Calculated properties

crystal & space group & system & functional & result \\
\hline
Ni$_{3}$PtCo$_{3}$Fe & P4mm, #99 & - & AM05 & density of states within about 0.4 eV of the Fermi level 1.134 states/eV per atom; spin polarisation near the Fermi level -59.21 %; largest spin moment on one atom 2.765 μB \\
Ti2NbCN2 & P3m1 & neutral C vacancy, 24-atom cell & GGA-PBEsol & density of states within about 0.4 eV of the Fermi level 0.425 states/eV per atom \\
NbPBr & P$\bar{6}$m2, #187 & point defect P$_\text{Nb}^{0}$ (next to 6 P), biaxial ε$_{∥}$ = -0.75% on (0001), 24 atoms/cell & PBE+D3(BJ) & density of states within about 0.4 eV of the Fermi level 0.519 states/eV per atom \\
WC-type WN & - & - & optB88-vdW & density of states within about 0.4 eV of the Fermi level 0.532 states/eV per atom \\
MoNb$_{2}$N$_{3}$ & Cmcm, #63 & - & r²SCAN+SOC & density of states within about 0.4 eV of the Fermi level 0.327 states/eV per atom \\
Ir$_{3}$Li & Imm2, #44 & - & GGA-PBE & density of states within about 0.4 eV of the Fermi level 0.688 states/eV per atom \\
GaAuHf(11$\bar{2}$0) surface & P$\bar{6}$m2, #187 & 8.9 Å thick film & vdW-DF2 & density of states within about 0.4 eV of the Fermi level 0.783 states/eV per atom \\
ordered TaW$_{0.5}$Mo$_{0.5}$C$_{2}$ & Amm2, #38 & - & GGA-PBE & density of states within about 0.4 eV of the Fermi level 0.533 states/eV per atom \\
AgLi & P3m1, #156 & point defect V$_\text{Ag}^{0}$ (site 2 of 2), supercell size: 36 atoms & BLYP & density of states within about 0.4 eV of the Fermi level 0.340 states/eV per atom \\
Mn9AgIr2N3 & P-3m1 & - & GGA-PBEsol & density of states within about 0.4 eV of the Fermi level 1.024 states/eV per atom; spin polarisation near the Fermi level 24.57 %; largest spin moment on one atom 2.810 μB \\
ordered PtS$_{1.4}$Se$_{0.6}$ & P3m1, #156 & - & rev-vdW-DF2 & density of states within about 0.4 eV of the Fermi level 0.172 states/eV per atom \\
ordered Na$_{0.5}$Li$_{0.5}$Sn$_{2}$As$_{2}$ & P$\bar{1}$, #2 & point defect In$_\text{Sn}$ (site 1 of 2), substitution level 1/12 & r²SCAN & density of states within about 0.4 eV of the Fermi level 0.206 states/eV per atom \\